Formula  System  Method  Remark  E_mix (reference: SnReS4 and SnWS4 sheets of the same type) [meV/atom]
Sn2ReWS8  sheet  rev-vdW-DF2  doubtful  -0.111